DFT results

transition-state theory on optB88-vdW//r2SCAN+rVV10 (no better than guessing on published processes) predicts that the initial uptake of (2,4-dimethylpentadienyl)(ethylcyclopentadienyl)ruthenium with no inhibitor on clean Co(0001) vs. amorphous SiO₂ with 4.1 OH/nm² (precursor at 10 Pa) (remark: r2SCAN+rVV10 missed its lab check on sticking probabilities; first steps on ideal surfaces, not a film's selectivity; one patch of a glass that a learned potential made; the slab has a lower form; this approach missed its lab check on selectivity; uptake on SiO2 is rough) has a log10 of the uptake rate ratio of Co(0001) to SiO₂ at 250 °C of 4.3 and a log10 of the uptake rate ratio of Co(0001) to SiO₂ at 350 °C of 3.2.